Within derived from HSE06, and from the study of self-trapping (r²SCAN, with the carrier's self-interaction removed), with any spin-orbit correction, Sc2TiO5 (Cmc21) is found to have a calculated band gap, with any spin-orbit shift, less the depth of the self-trapped electron's level of 3.60 eV.

Within derived from HSE06, and from the study of self-trapping (r²SCAN, with the carrier's self-interaction removed), with any spin-orbit correction, Na₂SnF₆ (P4₂/mnm) is found to have a calculated band gap, with any spin-orbit shift, less the depth of the self-trapped electron's level of 4.55 eV.